Formula  Symmetry  Theory  Result
In2GaAlAs3P  Cm  GGA-PBEsol  volume 24.6 Å³ per atom
InAl2P2As  #44  r²SCAN  formation energy -0.59 eV per atom
platinum manganese  #51  GGA-PBEsol  magnetic moment 0.00 μB per atom
Y2Pt2Cu  Immm  r²SCAN  volume 20.1 Å³ per atom